Computed values

Q: What does ωB97M-V/SMD//B3LYP-D4 give for the initial transition state for neutral hydrolysis of the Si-Si bond of Si(SiH$_3$)(OH)$_2$-SiH$_3$ (cluster model of Si) in water (1 further explicit water, in pure water, associative path; at this point: Si-O forms and 2 H transfers)?
A: The Wiberg bond order between the central Si and the leaving Si is 0.91, the intrinsic atomic orbital partial charge on the central silicon atom is 1.11 e, the partial charge on the leaving silicon from intrinsic atomic orbital analysis is 0.30 e and the WBI of the forming Si–O bond is 0.45.

Q: What does ωB97M-V/SMD//B3LYP-D4 give for the third transition state in the aqueous oxidation of the Si-Si bond of Si(OH)3-SiH2CH3 (a cluster model of carbon-doped silicon) by peracetic acid (3 further explicit waters, etchant at 1 mol/L, multistep oxidation; at this point: Si-O forms, Si-Si breaks, O-O breaks and H transfer)?
A: The Wiberg bond order between the central Si and the leaving Si is 0.70, the intrinsic atomic orbital partial charge on the central silicon atom is 1.57 e and the partial charge on the leaving silicon from intrinsic atomic orbital analysis is 0.58 e.